Calculated properties

LDA predicts that anatase TiO2 with 1 Y for Ti and 1 interstitial H in 16 formula units (lowest arrangement found, stress-free, space group Pm, the ideal anatase cell's axes a ≤ b) (remark: not checked against measurements; the cell is polar, so this may be a frozen ferroelectric's response; its symmetry isn't settled; includes local shifts around the defects) has an ionic polarization calculated from formal charges of 1.1 μC/cm2. PBEsol predicts that ruthenium replacing iridium at the 60-degree (1/2)⟨110⟩ dislocation in iridium (space group Fm-3m, #225) (Burgers vector 1/2⟨110⟩, line along ⟨110⟩, glide plane (111), one defect per 8.1 Å of line) has a dNN(Ru) at the dislocation core of 2.6 Å, a Löwdin Q(Ru), core site of 0.12 e, a distance of the lowest-energy site from the dislocation core centre of 5.6 Å and a Voronoi excess volume of its most favourable core site before segregation of -3.2 %. ωB97M-V/SMD//B3LYP-D4 with no outer waters gives the aqueous conversion of [La(C2H6O7P2)(H2O)6]⁺ (square antiprismatic, singlet, ligand bound by 2 phosphoryl O, protonated at alcohol O and phosphoryl O ×2) to [La(C2H6O7P2)(H2O)5]⁺ (capped octahedral, singlet, ligand bound by 2 phosphoryl O, protonated at alcohol O and phosphoryl O ×2) (balanced by liquid water; ligand, in any protonation state: 1-hydroxyethane-1,1-diphosphonate) (remark: not checked against measurements) a ΔG° at 25 °C of 0.6 kJ/mol. rev-vdW-DF2 gives the band of the bend of GeH bonded to Ge and two Si (2 modes per cell) at the reacting site after the step SbH3(g) → SbH2* + H* (at the two atoms of one dimer (bare Ge and bare Ge)) on Si(001)-2×1 with all other surface sites capped by H (2.4 nm² cell) (remark: not checked against measurements; the product may have lower forms) an infrared band strength per cell for out-of-plane polarisation of 0.5 km/mol. HSE06 (partly with r2SCAN force constants) + T-matrix and Boltzmann transport predicts that F at the O position (F_O) in monoclinic hafnium oxide (space group P21/c, #14) (threefold O site, charge +1, no free-carrier scattering, 1e20 defects/cm³, averaged over directions) (remark: the same calculation in r2SCAN missed its lab check on dopants that give free carriers; the host's anharmonic force constants fit less well than usual) has a LTC at room temperature with the defect modelled solely by its mass difference ΔM of 13.0 W/m·K. rev-vdW-DF2 gives CH3NC(CH3)NCH2 adsorbed on Al-terminated RuAl(100) (remark: this method missed its lab check on binding energies) a harmonic-oscillator adsorption free energy at 10 Pa, 200 °C of -1.88 eV, a harmonic-oscillator adsorption free energy at 10 Pa, 300 °C of -1.56 eV and a harmonic-oscillator adsorption free energy at 10 Pa, 400 °C of -1.25 eV. r2SCAN + Landauer transport predicts that S solute at the fcc Cu Σ3 (111)[1-10] STGB (coherent twin) (substituting for Cu, 1.51 solute atoms per nm²) (remark: this method missed its lab check on pure metals' clean boundaries; the solute hardly binds there; the solute's site lies off the boundary plane; may not be converged) has a solute-induced increase in specific grain boundary resistance of 0.222 fΩ m², a specific resistance of 0.247 fΩ m², an average electron reflection coefficient of 21.6 % and a Landauer conductance per unit area of 0.8753 ×10¹⁵ S/m². B3LYP-D4/C-PCM with no outer waters gives [HfCl2(H2O)5]2+ in water (distorted pentagonal bipyramidal, singlet) a max. harmonic vib. freq. of 3810 cm-1.